With HSE06, we obtain for a nearest-neighbor C_O–Ti_Hf pair in HfO4Zr (Pc) (polar orthorhombic phase, Hf and Zr in alternate (001) planes, charge -1, spin 1/2, on the O site with 2 Hf and 1 Zr at a mean 2.11 Å, about C1 symmetry, nucleus: O with 2 Hf at 2.04 to 2.15 Å and 1 Zr at 2.15 Å, 2.72 Å from the atom with the most spin) (remark: this charge is never the stable one) a principal ¹⁷O hyperfine value (smallest in size) of -11.5 MHz, a principal ¹⁷O hyperfine value (middle in size) of -11.5 MHz, a principal ¹⁷O hyperfine value (largest in size) of -30.6 MHz and a core-polarization part of the isotropic ¹⁷O hyperfine coupling of 5.03 MHz.
With HSE06, we obtain for Ga on Mg's site next to Sc on Mg's site in MgO (Fm-3m) (charge -1, spin 1/2, about C2v symmetry, nucleus: O with 5 Mg at 2.07 to 2.12 Å and 1 Sc at 2.32 Å, 2.32 Å from the atom with the most spin, mean of 2 alike) a principal ¹⁷O hyperfine value (smallest in size) of -0.57 MHz, a principal ¹⁷O hyperfine value (middle in size) of 1.68 MHz, a principal ¹⁷O hyperfine value (largest in size) of 2.18 MHz and a core-polarization part of the isotropic ¹⁷O hyperfine coupling of 0.16 MHz.
With HSE06, we obtain for the point defect S_O in α-Al2O3 (charge +1, spin 1/2, about C2 symmetry, nucleus: O with 4 Al at 1.87 to 2.07 Å, 2.69 Å from the atom with the most spin, mean of 2 alike) (remark: this charge is never the stable one) a principal ¹⁷O hyperfine value (smallest in size) of -11.6 MHz, a principal ¹⁷O hyperfine value (middle in size) of -11.7 MHz, a principal ¹⁷O hyperfine value (largest in size) of -53.6 MHz and a core-polarization part of the isotropic ¹⁷O hyperfine coupling of 11.4 MHz.
With HSE06, we obtain for a nearest-neighbor P_Si–Zr_Si pair in α-quartz O2Si (charge 0, spin 1/2, about C1 symmetry, nucleus: O with 1 P at 1.60 Å and 1 Si at 1.63 Å, 1.6 Å from the atom with the most spin) (remark: this charge is never the stable one) a principal ¹⁷O hyperfine value (smallest in size) of -34.5 MHz, a principal ¹⁷O hyperfine value (middle in size) of -34.8 MHz, a principal ¹⁷O hyperfine value (largest in size) of -51.3 MHz and a core-polarization part of the isotropic ¹⁷O hyperfine coupling of 3.44 MHz.